{"compound": "Ca3LaSn12", "space_group": "P4/mmm, no. 123", "system": "neutral interstitial N atom (N_{i}), 32-atom cell", "method": "DFT (r2SCAN)", "mean density of states in a window of roughly ±0.4 eV centred on E_F [states/eV per atom]": 0.417}
{"compound": "In3Ga2PSb4", "space_group": "Imm2", "system": "Sn substituting for Sb (site 1 of 4), 1 in 12", "method": "WC", "mean density of states in a window of roughly ±0.4 eV centred on E_F [states/eV per atom]": 0.194}
{"compound": "Sr2Ni4SnAs3", "space_group": "P-4m2, no. 115", "system": "Ga-for-Sn substitution (Ga_{Sn}), 1 in 4", "method": "DFT (PBEsol)", "mean density of states in a window of roughly ±0.4 eV centred on E_F [states/eV per atom]": 0.629}
{"compound": "Ni3AuC", "space_group": "Pm-3m, no. 221", "system": "B-for-C substitution (B_{C}), 1 in 7", "method": "DFT (PBEsol)", "mean density of states in a window of roughly ±0.4 eV centred on E_F [states/eV per atom]": 0.856, "net spin magnetization integrated over the cell [Bohr magnetons]": 0.000, "maximum spin magnetic moment on a single atom [Bohr magnetons]": 0.000}
{"compound": "V6RhGa", "space_group": "Pm-3, no. 200", "system": "Ag-for-Rh substitution (Ag_{Rh}), 1 in 4", "method": "TM", "mean density of states in a window of roughly ±0.4 eV centred on E_F [states/eV per atom]": 1.164}
{"compound": "Hf3NbCN2", "space_group": "I4mm", "system": "W substituting for Hf (4-fold site), 1 in 15", "method": "r2SCAN+SOC", "mean density of states in a window of roughly ±0.4 eV centred on E_F [states/eV per atom]": 0.382}
{"compound": "Ta2W3S5Se5", "space_group": "Cm, no. 8", "system": "neutral W self-interstitial (W_{i}), 30-atom cell", "method": "r2SCAN+D3(BJ)-ATM", "mean density of states in a window of roughly ±0.4 eV centred on E_F [states/eV per atom]": 0.250}
{"compound": "SnSi3C", "space_group": "R3m, no. 160", "system": "neutral vacancy on the Si sublattice (V_{Si}) (site 1 of 6), 40-atom cell", "method": "vdW-DF2", "mean density of states in a window of roughly ±0.4 eV centred on E_F [states/eV per atom]": 0.165}